[optB88-vdW//rev-vdW-DF2] Ru(cyclo[CH2CHCHCHCHCH])(C6H6) on Ru(10-15) (remark: the same calculation in rev-vdW-DF2 missed its lab check): formation energy (against Ru(s), CH4(g) and H2(g)) = 8.41 eV